First-principles data

Crystal; Space group; Case; Method; Result
Al4 Nb2 Ni3 Ru3; P1; neutral V_Al (next to 5 Al, 1 Nb, 4 Ni and 4 Ru), 36-atom simulation cell, with respect to the elemental phases; r2SCAN+rVV10; E_form 2.90 eV
Ge1 Mo5 Nb6; C2/m; -; r2SCAN-L; density of electronic states g(E) within roughly 0.4 eV on either side of the Fermi level 0.633 states/eV per atom